[RPBE on rescaled r2SCAN geometries] Re [P63/mmc], free-standing 4.02 nm thick (0001) film, 18 atomic layers, 300 K, current along [11-20] (remark: not checked against measurements; a lower magnetic state may have been missed): width-normalized ballistic conductance at ΔE_F = -0.2 eV = 64.1 G₀/nm, width-normalized ballistic conductance at ΔE_F = -0.1 eV = 57.4 G₀/nm, width-normalized ballistic conductance at ΔE_F = +0.1 eV = 49.4 G₀/nm, width-normalized ballistic conductance at ΔE_F = +0.2 eV = 50.3 G₀/nm
[PBEsol + non-self-consistent spin-orbit coupling on rescaled r2SCAN geometries] Os-Al compound OsAl [#221], suspended (100)-oriented film, 0.75 nm in thickness,, conduction along [010] at 300 K, 5 layers of atoms, each face ending in aluminum (remark: not checked against measurements): width-normalized ballistic conductance at ΔE_F = -0.2 eV = 7.51 G₀/nm, width-normalized ballistic conductance at ΔE_F = -0.1 eV = 6.28 G₀/nm, width-normalized ballistic conductance at ΔE_F = +0.1 eV = 5.22 G₀/nm, width-normalized ballistic conductance at ΔE_F = +0.2 eV = 4.62 G₀/nm
[PBEsol on rescaled r2SCAN geometries] Os-Al compound Os2Al3 [#139], suspended (001)-oriented film, 2.12 nm in thickness,, [110] transport at 300 K, 15 atomic layers, two Al-terminated surfaces with an as-cut outer Al–Os interlayer distance of 1.26 Å (remark: not checked against measurements): width-normalized ballistic conductance at ΔE_F = -0.2 eV = 20.7 G₀/nm, width-normalized ballistic conductance at ΔE_F = -0.1 eV = 16.7 G₀/nm, width-normalized ballistic conductance at ΔE_F = +0.1 eV = 13.0 G₀/nm, width-normalized ballistic conductance at ΔE_F = +0.2 eV = 11.6 G₀/nm
[PBEsol + non-self-consistent spin-orbit coupling on rescaled r2SCAN geometries] TaC [Fm-3m], free-standing 0.63 nm thick (110) film, 4 atomic layers, 300 K, current along [1-10] (remark: not checked against measurements): width-normalized ballistic conductance = 6.02 G₀/nm, G_ballistic/A = 0.742 ×10¹⁵ S/m², bulk-normalized ballistic conductance per area = 0.687, CRTA conductivity divided by the bulk value at identical τ = 0.407